First-principles data

Formula; System; Functional; Remark; Result
(0001) face of wurtzite-structure ZnO after hydroxylation, carrying 5.6 OH bridges per nm²; "Cl atom (bonded to Al, and to Zn of the surface; Cl-Al 2.46 Å, Cl-surface Zn 2.63 Å) of intact adsorbed AlCl3, adsorbate coverage of 0.92 per nm²"; PBEsol ΔSCF on r2SCAN+rVV10 geometries; "not checked against measurements; the slab has an unscreened polarization field; partly dissociated, with a bond stretched by over 18%; at best metastable, as a reacted form is lower; a bond of the surface opens"; Cl 2p3/2 binding energy shift relative to Cl bonded to Al in gas-phase AlCl₃ -5.01 eV
bare monoclinic HfO2(001); "Cl atom (bonded to 2 Hf of the surface; Cl-surface Hf 2.54 to 2.76 Å) of reacted Si2Cl6 (split into Cl4Si2 (on O) and 2 × Cl (on Hf)), coverage 0.95 per nm²"; r2SCAN ΔSCF on r2SCAN+rVV10 geometries; "not checked against measurements; the surface is metastable, as it has a lower form; other products may be lower"; "Cl 2p3/2 binding energy shift relative to Cl bonded to Si in gas-phase Si₂Cl₆ -2.86 eV; ΔBE_initial(Cl 2p3/2) vs. Cl bonded to Si in Si₂Cl₆(g) -1.43 eV; electronic relaxation part of the chlorine 2p3/2 XPS shift, referenced to Cl attached to Si in Si₂Cl₆ vapour -1.43 eV"
hydroxylated m-ZrO₂(001) slab with 7.5 bridge-bonded OH per nm² of surface; "Cl atom (in Cl2HHfO; bonded to Hf; accepting an H bond from O; one of 2 alike) of the adsorbed product of the step O-HfCl3* + H2O → O-HfCl2(OH)* + HCl (earlier: HfCl4 binds at O-H and loses Cl as HCl), adsorbate coverage of 0.93 per nm²"; HSE06 ΔSCF on r2SCAN+rVV10 geometries; "not checked against measurements; the product may have lower forms"; Cl 2p3/2 binding energy shift relative to Cl bonded to Hf in gas-phase HfCl₄ -2.86 eV
bare, unpassivated (100) TiN; "Cl atom (bonded to Ti of the surface; one of 2 alike) of reacted WCl6 (split into Cl4W (on N and Ti) and 2 × Cl (on Ti)), adsorbate coverage of 0.86 per nm²"; r2SCAN ΔSCF on r2SCAN+rVV10 geometries; "not checked against measurements; other products may be lower"; "Cl 2p3/2 binding energy shift relative to Cl bonded to W in gas-phase WCl₆ (work function of the adsorbate-free surface added) -5.18 eV; Cl 2p3/2 BE shift, initial-state part (adsorbate-free surface WF added, reference: Cl bonded to W in gas-phase WCl₆) -3.55 eV; electronic relaxation part of the work-function-corrected chlorine 2p3/2 XPS shift vs. Cl attached to W in WCl₆ vapour (Φ of the adsorbate-free surface added) -1.63 eV"
α-cristobalite SiO2(101) with 4.9 NH2 per nm²; "Cl atom (no bond to the surface; accepting 3 H bonds from N) of reacted HCl (split into Cl (with no bond to the surface) and H (on N)), coverage 0.61 per nm²"; PBEsol ΔSCF on r2SCAN+rVV10 geometries; "not checked against measurements; one of several forms of this termination; the surface is metastable, as it has a lower form; other products may be lower"; Cl 2p3/2 binding energy shift relative to Cl bonded to H in gas-phase HCl -5.93 eV
θ-TaN(0001), with a full layer of NH in the places of the next N; "Cl atom (in Cl3H2NTa; bonded to Ta; accepting 2 H bonds from N; one of 3 alike) of the adsorbed product of the step N-TaCl4* + NH2 → N-TaCl3(NH2)* + Cl (earlier: TaCl5 binds at N-H and loses Cl as HCl), adsorbate coverage of 1.12 per nm²"; PBEsol ΔSCF on r2SCAN+rVV10 geometries; "not checked against measurements; an idealized termination; the slab is probably too thin, so it may be 0.4 eV off; the product may have lower forms"; ΔEB(Cl 2p3/2) + Φ(adsorbate-free surface), relative to the average over 5 Cl bonded to Ta in gaseous TaCl₅ -4.24 eV
clean α-Al₂O₃(0001); "Cl atom (bonded to Nb; Cl-Nb 2.44 Å) of intact adsorbed NbCl5, adsorbate coverage of 0.73 per nm²"; HSE06 ΔSCF on r2SCAN+rVV10 geometries; "not checked against measurements; at best metastable, as a reacted form is lower; less sure, as electrons probably drifted into a level that the hole pulls down"; EB(Cl 2p3/2) minus mean EB of the 5 Cl bonded to Nb in gaseous NbCl₅ -2.98 eV
bare, unpassivated (10-10) AlN; Cl atom (bonded to Al of the surface) of reacted Si2Cl6 (split into Cl4Si2 (on Al and N) and 2 × Cl (on Al)), adsorbate coverage of 1.08 per nm²; PBEsol ΔSCF on r2SCAN+rVV10 geometries; "not checked against measurements; other products may be lower"; Cl 2p3/2 binding energy shift relative to Cl bonded to Si in gas-phase Si₂Cl₆ -3.48 eV
clean Cu(111); "Cl atom (in a molecule with no bond to the surface; bonded to Si; one of 3 alike) of intact adsorbed Si(nPr)Cl3, adsorbate coverage of 1.14 per nm²"; r2SCAN ΔSCF on r2SCAN+rVV10 geometries; "not checked against measurements; at best metastable, as a reacted form is lower"; "core-level Cl 2p3/2 binding-energy shift (relative to Cl bonded to Si in gaseous Si(nPr)Cl3, after adding the adsorbate-free surface's work function) -1.03 eV; initial-state part of the Cl 2p3/2 shift (relative to Cl bonded to Si in gaseous Si(nPr)Cl3, after adding the adsorbate-free surface's work function) 0.81 eV; final-state (screening) part of the Cl 2p3/2 shift (relative to Cl bonded to Si in gaseous Si(nPr)Cl3, after adding the adsorbate-free surface's work function) -1.84 eV"
beta-Ga₂O₃ (010) (clean surface); "Cl atom (in Cl2HSi; bonded to Si) of reacted SiHCl3 (split into Cl2HSi (on Ga and O) and Cl (on Ga)), adsorbate coverage of 0.73 per nm²"; HSE06 ΔSCF on r2SCAN+rVV10 geometries; "not checked against measurements; the surface is metastable, as it has a lower form; other products may be lower"; Cl 2p3/2 binding energy shift relative to Cl bonded to Si in gas-phase SiHCl₃ -0.17 eV
clean (111) facet of bixbyite-structured Y₂O₃; "Cl atom (bonded to Mo, and to Y of the surface; Cl-Mo 2.42 Å, Cl-surface Y 3.08 Å) of intact adsorbed MoO2Cl2, adsorbate coverage of 0.52 per nm²"; PBEsol ΔSCF on r2SCAN+rVV10 geometries; "not checked against measurements; partly dissociated, with a bond stretched by over 18%; at best metastable, as a reacted form is lower"; Cl 2p3/2 binding energy shift relative to Cl bonded to Mo in gas-phase MoO₂Cl₂ -2.38 eV
clean Pd(111); Cl atom (bonded to 3 Pd of the surface) of reacted ClF3 (split into Cl (on Pd) and 3 × F (on Pd)), adsorbate coverage of 0.95 per nm²; r2SCAN ΔSCF on r2SCAN+rVV10 geometries; "not checked against measurements; other products may be lower"; "Cl 2p3/2 BE shift from Cl with 3 bonded F neighbors in ClF₃ vapor (WF of the adsorbate-free surface added) -9.52 eV; initial-state Cl 2p3/2 binding energy shift (vs. Cl bound to 3 F in gaseous ClF₃, work function of the adsorbate-free surface added) -5.18 eV; final-state (FS) term of the Cl 2p3/2 CLS (ref. Cl bound to 3 F in ClF₃ gas, adsorbate-free surface WF added) -4.34 eV"